Compound & System & Functional & Remark & Result \\
\hline
SiICH$_2$CHCH$_2$* → CH$_2$CHCH$_2$* + SiI* on Si-terminated NiSi$_2$(111) & - & rev-vdW-DF2 & not checked against measurements & surface reaction energy ΔE, each adsorbate in its own cell 0.33 eV \\
amorphous Al$_2$O$_3$ surface bearing 7.2 OH groups per nm² & reaction B2H6 → B2H6* (in which its B-H bond parts), simulation cell cross-section 1.11 nm² & HSE06-D3(BJ)//r2SCAN+rVV10 & not checked against measurements; one patch of a glass that a learned potential made; other bonds change too; the slab has a lower form & adsorbed-product state energy with respect to the isolated reactants -0.98 eV \\
the reaction HCO* → CH* + O* on Rh(111) precovered with 7.9 O per nm² & 1.01 nm² cell & optB88-vdW//rev-vdW-DF2 & not checked against measurements; the layer rearranges into a higher form than its reference, and a lower one may exist; the search may have missed a lower arrangement of the layer & surface reaction energy ΔE, each adsorbate in its own cell 0.71 eV \\
H-terminated Si(001)-(2×1) under −3.0% in-plane strain & reaction Ge (second layer) + Si (top layer) → Ge (top layer) + Si (second layer) (direct exchange between the top two layers; the two bonded atoms swap places directly, with no adatom or vacancy to help), periodic surface cell, 2.22 nm² & RPBE//r2SCAN+rVV10 & not checked against measurements & net energy change on reaction, ΔE 0.06 eV \\
CH$_3$C(O)O* + O* → CH$_2$C(O)O* + OH* step on the (0001) surface of Ru & - & r2SCAN+rVV10//rev-vdW-DF2 & not checked against measurements & surface reaction energy ΔE, each adsorbate in its own cell 0.72 eV \\
bare (100) face of TiN & reaction Hthd → thd* + H* (by O-H scission, with the H going to the surface's N; Hthd = 2,2,6,6-tetramethyl-3,5-heptanedione (enol)), simulation cell cross-section 1.78 nm² & rev-vdW-DF2//r2SCAN+rVV10 & not checked against measurements & adsorbed-product state energy with respect to the isolated reactants -1.64 eV \\
dissociation step *Si(CH$_3$)$_2$(CHCH$_2$) → *Si(CH$_3$)$_2$ + *CH$_2$CH on the (111) facet of Cu & - & r2SCAN+rVV10//rev-vdW-DF2 & not checked against measurements & surface reaction energy ΔE, each adsorbate in its own cell 0.83 eV \\
CH$_2$N* ⟶ CH$_2$* + N* at the Si-terminated (011) facet of PtSi (lattice constants b < a < c) & - & rev-vdW-DF2 & not checked against measurements; the surface itself rearranges & surface reaction energy ΔE, each adsorbate in its own cell 1.21 eV \\
SiHF$_2$* → SiHF* + F* on the Mo/Si-terminated (110) surface of tetragonal MoSi$_2$ & - & rev-vdW-DF2 & not checked against measurements & surface reaction energy ΔE, each adsorbate in its own cell 0.33 eV \\
amorphous SiO$_2$ surface bearing 4.1 OH groups per nm² & reaction [C7H17NO2Si]H* + Hf(NMe2)4 → [C7H17NO2Si]Hf(NMe2)3* + HNMe2 (Hf(NMe2)4 = tetrakis(dimethylamido)hafnium) at a full inhibitor layer of (3-aminopropyl)triethoxysilane (bound by APTES + H* → SiC7H18NO2* + C2H6O; 1.4 per nm²), simulation cell cross-section 1.45 nm² & HSE06-D3(BJ)//r2SCAN+rVV10 & not checked against measurements; one patch of a glass that a learned potential made; the slab has a lower form & adsorbed-product state energy with respect to the isolated reactants -1.05 eV; overall reaction energy, separated reactants to separated products -0.36 eV \\
ring opening of cyclic C6* to a C6* chain on the Si-terminated CoSi$_2$(111) surface & chain-C6: a chain of bare carbon atoms, ring-C6: a ring of bare carbon atoms & optB88-vdW//rev-vdW-DF2 & not checked against measurements; the surface itself rearranges & surface reaction energy ΔE, each adsorbate in its own cell -1.71 eV \\
splitting of SiFN(CH$_3$)$_2$* into N(CH$_3$)$_2$* and SiF* on the C54-TiSi$_2$(111) surface with silicon as the outermost layer & - & RPBE//rev-vdW-DF2 & not checked against measurements & surface reaction energy ΔE, each adsorbate in its own cell 0.35 eV \\
step in which adsorbed AlH(CH$_3$)$_2$Cl and adsorbed Ir(CO)$_3$ react to give adsorbed Al(CH$_3$)$_2$Cl and adsorbed IrH(CO)$_3$ on Al/Ir-terminated IrAl(110) & - & r2SCAN+rVV10//rev-vdW-DF2 & this method puts whole depositions too far uphill; a bond is so stretched that an adsorbate may be little more than its pieces & surface reaction energy ΔE, each adsorbate in its own cell 0.61 eV \\
reaction Ir(CH2CHCHCH2)(Cp)* + O* → Ir(Cp)* + CH2CHCH(CH2)O* on Ir(111) & - & r2SCAN+rVV10//rev-vdW-DF2 & this method puts whole depositions too far uphill & surface reaction energy ΔE, each adsorbate in its own cell -2.91 eV \\
hydroxylated m-ZrO$_2$($\bar{1}$11) with 4.5 bridging OH/nm² & reaction O-H* + HfI4 → O-HfI3* + HI, simulation cell cross-section 1.33 nm² & optB88-vdW//r2SCAN+rVV10 & not checked against measurements; other bonds change too & adsorbed-product state energy with respect to the isolated reactants -2.05 eV; overall reaction energy, separated reactants to separated products -1.45 eV; byproduct desorption energy, E$_{des}$ 0.59 eV \\
amorphous HfO$_2$ surface bearing 6.7 OH groups per nm² & reaction O-H* + Hf(NMe2)4 → O-Hf(NMe2)3* + HNMe2 (Hf(NMe2)4 = tetrakis(dimethylamido)hafnium) at a full inhibitor layer of hexanethiol (bound by HexSH + OH* → C6H13S* + H2O; 4.2 per nm²), less one molecule per cell,, simulation cell cross-section 1.19 nm² & r2SCAN+rVV10 & not checked against measurements; one patch of a glass that a learned potential made; the separated products may be too high & overall reaction energy, separated reactants to separated products 0.11 eV \\
reaction Mo(N(CH3)2)4* + H* → Mo(N(CH3)2)3* + HN(CH3)2* on Mo/N-terminated β-Mo2N(001) & - & optB88-vdW//rev-vdW-DF2 & this method puts whole depositions too far uphill & surface reaction energy ΔE, each adsorbate in its own cell -1.51 eV \\
the reaction AlHCl* → AlCl* + H* on Ni(111) & - & RPBE//rev-vdW-DF2 & this method puts whole depositions too far uphill & surface reaction energy ΔE, each adsorbate in its own cell -1.00 eV \\
SiCl$_2$SiCl$_3$* → SiCl$_3$* + SiCl$_2$* on Ni/Si-terminated NiSi(111) & - & optB88-vdW//rev-vdW-DF2 & not checked against measurements & surface reaction energy ΔE, each adsorbate in its own cell -0.74 eV \\
fluorine-covered silicon (001) 2×1 surface & reaction H(g) + F* → HF(g) (abstraction by a radical) at a surface Si atom, periodic surface cell, 2.36 nm² & rev-vdW-DF2//r2SCAN+rVV10 & not checked against measurements & reaction energy ΔE, separated reactants → separated products -0.40 eV \\
Pt(111) with 3.7 F per nm² on its terrace & etch step *PtF + *F → PtF2(g) (the Pt is an adatom, and takes F from the terrace), 1.07 nm² cell & RPBE//r2SCAN+rVV10 & not checked against measurements; its electronic state is in doubt; the product is barely a minimum & reaction energy with the adsorbed products as the final state 0.14 eV \\
reaction Co(tmeda)Cl2* + SiH3* → Co(tmeda)Cl* + SiH3Cl* on Co/Si-terminated CoSi(100) & tmeda: tetramethylethylenediamine & optB88-vdW//rev-vdW-DF2 & this method puts whole depositions too far uphill & surface reaction energy ΔE, each adsorbate in its own cell 0.21 eV \\
surface reaction CH$_3$N_ads → CH$_2$N_ads + H_ads on single-crystal Mo(321) & - & RPBE//rev-vdW-DF2 & not checked against measurements & surface reaction energy ΔE, each adsorbate in its own cell -0.28 eV \\
decomposition of adsorbed Ta(NH$_3$)Cl$_3$ to adsorbed Ta(NH$_3$)Cl$_2$ and adsorbed Cl on the nitrogen-terminated (10$\bar{1}$1) face of ε-TaN & - & RPBE//rev-vdW-DF2 & this method puts whole depositions too far uphill & surface reaction energy ΔE, each adsorbate in its own cell -0.75 eV \\